First-principles data

Q: What does mTASK give for MgGa$_2$Se$_2$S$_2$ [C2]?
A: The electron effective mass m* is 0.27 m₀.

Task: estimate the GAM result for Ba4SnBr10 [I4/m].
Answer: atomic volume 39 Å³ per atom

Task: estimate the r2SCAN result for YGe [F$\bar{4}$3m].
Answer: formation enthalpy 0.0 eV per atom

Task: estimate the r2SCAN result for Cs6H2ClF3 [Cm].
Answer: atomic volume 31 Å³ per atom